Computed values

Crystal & Space group & Method & Remark & Result \\
\hline
Ru$_4$AlGa$_3$ & Im$\bar{3}$m & r2SCAN meta-GGA & - & theoretical bandgap energy 0.00 eV \\
Sc$_2$Hf$_2$O$_7$ & Fd$\bar{3}$m & SevenNet-l3i5 (machine-learned potential) & without LO-TO splitting & highest Γ-point phonon frequency 795 cm^-1 \\